Calculated properties

crystal & symmetry & case & theory & result \\
\hline
B4PAs2Sb & R3m & under biaxial strain of -0.5% in the (11-20) plane & GFN1-xTB (tight binding) & lowest optical phonon frequency at Γ (imaginary shown as negative) 77.46 1/cm \\
sodium oxide (Na2O) & Fm-3m & - & r2SCAN & average κL at 300 K 11.11 W/m-K; average lattice thermal conductivity of the isotopically pure crystal at 300 K 11.11 W/m-K \\
SnGeSi & C2/m & under biaxial strain of -1.6% in the (100) plane & PBEsol & lowest optical phonon frequency at Γ (imaginary shown as negative) 50.08 1/cm \\
MgTiAuCu & F-43m & on the lattice of MgTiAuAg & r2SCAN & ρ(300 K) 48.5 μΩ·cm \\